Simulation summary

| compound | system | theory | remark | Si-29 contact hyperfine constant [MHz] | axial component b of the ²⁹Si hyperfine tensor (A∥ = a + 2b) [MHz] |
|---|---|---|---|---|---|
| 4H-silicon carbide | Nb dopant on a Si site (Nb_Si), 4H polytype, charge 0, spin 1/2, on the quasi-cubic site of Si, about C1 symmetry, nucleus: Si with 4 C at 1.86 to 1.91 Å, 3.03 Å from the atom with the most spin | PBEsol on HSE06 geometries | not fully relaxed; the isotropic part lacks core polarization | -69.0 | -1.38 |